C11H7N (space group P2_1, no. 4), +0.75% biaxial strain in the (001) plane
functional: r2SCAN+D3(BJ)
a-axis length: 3.881 Å
lattice parameter b: 13.61 Å
lattice parameter c: 7.257 Å
volumetric mass density: 1.347 g cm⁻³
mean NN distance: 1.141 Å
min. H–1NN distance: 1.082 Å

HgCdSeTe (space group P3m1, no. 156)
functional: SOGGA
E_f: -0.26 eV/atom

C9H5N (space group P-1, no. 2), +1.5% biaxial strain in the (001) plane, other dimensions held
functional: r2SCANh
remark: doubtful: a control may not isolate what it is meant to, or may not be quite as described
computed minimum vertical band gap: 3.780 eV

Zr2TiCu3 (space group P4/mmm)
functional: SevenNet-l3i5 (machine-learned potential)
K_0: 121 GPa

InGaB5Sb7 (space group R3m, no. 160)
functional: r²SCAN
volumetric mass density: 5.868 g cm⁻³
mean NN distance: 2.346 Å
a-axis length: 3.732 Å
lattice parameter c: 76.80 Å
mean bond length between the B site and its 4 nearest neighbours: 2.283 Å

SeO (space group Ama2, no. 40)
functional: r2SCAN-L
m_e*: 0.29 m_e

C3H9ClSi (space group P21/m), at 4 GPa
functional: optB88-vdW
reciprocal of the direction-averaged inverse hole effective mass: 1.496 m_e

Ti5WMn4 (space group P4/mmm, no. 123)
functional: HSE
remark: without LO-TO splitting
top zone-centre optical mode: 351 cm⁻¹

MgCo2 (space group Fd-3m), spins up-up-down-down
functional: LDA
net magnetization: 0.00 μB per atom

C10H8As3O6Nb (space group C2, no. 5)
functional: r2SCAN+rVV10
mean atomic volume: 13.3 Å3/atom

LaLi3Al2 (space group P6/mmm, no. 191), +0.5% uniaxial strain along [11-20]
functional: r²SCAN
lattice parameter c: 4.812 Å
volumetric mass density: 2.835 g cm⁻³
min. Al–1NN distance: 2.811 Å
longest Al bond length in the first coordination shell: 3.295 Å

Sr2CN2H2 (space group P-3m1)
functional: HSE
m_e*: 0.83 m_e